Simulation summary

| formula | space group | method | remark | theoretical energy gap [eV] |
|---|---|---|---|---|
| Ge6Se5Te | C2/m | r2SCAN meta-GGA | doubtful: the gap is so narrow that the bands may be crossed or inverted | 0.04 |